Simulation summary

rev-vdW-DF2 predicts that NH$_{2}$NH adsorbed on Mo(321) with a precoverage of 1.2 C$_{6}$H$_{6}$ nm⁻² (supercell area of 1.67 nm²) (remark: this method missed its lab check on clean surfaces; the clean surface's cell may differ in width) has a ΔE$_{ads}$ relative to the clean surface (positive = weaker adsorption) of 0.13 eV.
DFT-HSE06 predicts that interstitial H in amorphous In-Sn oxide (In:Sn = 9:1) (153-atom sample no. 1) (remark: a learned potential made the glass; not checked against measurements; the RPA puts such levels lower in energy) has a (+1/-1) transition level below the conduction band minimum (most stable site for each charge state, hydride only for charge -1) of -1.65 eV and a thermodynamic (+1/-1) level measured downwards from the conduction band minimum, with the site optimized separately for each charge state of -1.24 eV.
r2SCAN-D4/SMD//B3LYP-D4 with no outer waters predicts that the half-reaction [WOF$_{3}$(OH)(H$_{2}$O)](aq) + H⁺(aq) + e⁻ ⇌ [WOF$_{3}$(H$_{2}$O)$_{2}$](aq) (remark: the same calculation in ωB97M-V/SMD missed its lab check; the method's mean absolute error on like measurements is 0.26 V) has a standard reduction potential vs. SHE of -0.70 V.
r2SCAN on HSE06 geometries predicts that the (F$_{\mathrm{O}}$ + Ti$_{\mathrm{Hf}}$) complex in hafnium zirconium oxide HfZrO$_{4}$ (Pc, no. 7) (polar orthorhombic phase, Hf and Zr in alternate (001) planes, charge +2, spin 1/2, on the O site with 1 Hf and 2 Zr at a mean 2.11 Å, about C1 symmetry, nucleus: O with 2 Hf at 2.02 to 2.20 Å and 1 Zr at 2.15 Å, 4.99 Å from the atom with the most spin) has an oxygen-17 quadrupole coupling constant (QCC) of 1.54 MHz and a Voronoi atomic spin population ρ of 0.022 electrons.
r2SCAN-D4/SMD//B3LYP-D4 with no outer waters predicts that the aqueous conversion of [Ce(C3H2O4)2(H2O)4]⁻ (square antiprismatic, doublet, ligand bound by 4 carboxyl O) to [Ce(C3H2O4)2(H2O)3]⁻ (pentagonal bipyramidal, doublet, ligand bound by 4 carboxyl O) (balanced by liquid water; ligand, in any protonation state: malonate) (remark: not checked against measurements; Ce's f orbital was held fixed, which can move it by several kJ/mol) has a ΔG°(25 °C) of 5.8 kJ mol⁻¹.
RPBE//rev-vdW-DF2 gives the reaction NiCp(NO)* → Ni(NO)* + (Cp)* on Al/Ni-terminated NiAl(110) precovered with 10.7 H per nm² (0.94 nm² cell) (remark: the barrier may be too high, as the path starts above the reactants' lowest state; the saddle has no imaginary mode on a rigid slab; the layer rearranges into a higher form than its reference, and a lower one may exist) an apparent activation energy relative to the gas-phase reactant of 3.23 eV.
rev-vdW-DF2 gives MoO$_{2}$Cl$_{2}$* → MoO$_{2}$Cl* + Cl* on Si-terminated tetragonal MoSi$_{2}$(112) with 8.1 Cl/nm² preadsorbed (supercell area of 1.24 nm²) (remark: this method missed its lab check on clean surfaces' barriers; the layer has a lower arrangement that the search missed; the surface itself rearranges; the layer rearranges into a higher form than its reference, and a lower one may exist; may include a further rebuilding of the surface; any barrier to entering the layer is left out; no saddle was found on the path) a maximum energy along the proposed reaction path, relative to the gas-phase reactant of -0.60 eV.
DFT-r2SCAN predicts that a Zn atom (bonded to 4 O; to 5 O without the defect; 3.81 Å from the defect) at an O vacancy holding two H (charge 0; as two H on metals; the missing O was bonded to 4 Zn; nearest metals Zn at 1.6 Å, Zn at 1.8 Å, Zn at 2.3 Å, Zn at 2.6 Å and Zn at 3.4 Å) in a-Ga-Zn-O (cation ratio Ga:Zn = 1:2) (remark: not checked against measurements; a learned potential made the glass; with the core hole its sign may differ) has a Zn 1s binding energy shift in the initial-state approximation, relative to the Zn mean in the pristine film of -0.31 eV and a defect-induced initial-state shift in the Zn 1s binding energy of the same atom of 0.26 eV.
LDA on r2SCAN+rVV10 geometries gives a free-standing (-101) slab of monoclinic (P21/c) HfO$_{2}$ with 8 cation layers (each surface carrying 3 added NH$_{3}$ per 35 Å²) (remark: not checked against measurements) a surface energy (mean of both faces, relative to the crystal and free NH3 at 0 K) of 0.01 J m⁻² and a relative energy (references: bulk monoclinic P21/c and free NH$_{3}$, 0 K) of 2.2 meV per cation.
DFT-PBEsol gives the band of the antisymmetric Si-O stretch of OH bonded to Si (mixed with the bend of OH bonded to Si; Si-O stretch of OH bonded to Si; one mode per cell) on amorphous SiO$_{2}$ with a surface OH density of 4.1 nm⁻² (1.5 nm² surface cell) (remark: one small patch, and a learned potential made the glass) a mean internuclear distance r of the bonds taking part in the stretch of 1.611 Å.
DFT-r2SCAN predicts that an O atom (bonded to 3 In; 3.70 Å from the defect) at an O vacancy holding two H (charge +2; as one H on metal and a hydroxyl; the missing O was bonded to 4 In; nearest metals In at 2.1 Å, In at 2.3 Å, In at 2.3 Å, In at 2.7 Å and Zn at 3.7 Å) in a-In-Zn-O (cation ratio In:Zn = 2:1) (remark: such values missed their lab check; a learned potential made the glass) has a ¹⁷O QCC (C_Q) of 5.59 MHz and an asymmetry parameter of the nuclear quadrupole interaction of 0.32.
DFT-r2SCAN predicts that an O atom (bonded to 2 In and 2 Zn; 3.31 Å from the defect) at interstitial H (charge -1; as a hydroxyl; nearest metals Zn at 2.3 Å, In at 2.4 Å, Zn at 2.5 Å, Zn at 2.6 Å and In at 3.1 Å) in amorphous In-Zn oxide (In:Zn = 1:2) (remark: not checked against measurements; a learned potential made the glass; it may ionize in a larger cell; metals trap two of the electrons, and in HSE06 such forms are almost never as stable as charge +1; includes a lasting rearrangement of the glass; without the cell's charged background, about 0.2 eV higher per unit of positive charge; with the core hole its sign may differ) has an O 1s binding energy shift in the initial-state approximation, relative to the O mean in the pristine film of -0.25 eV and a defect-induced initial-state shift in the O 1s binding energy of the same atom of -0.44 eV.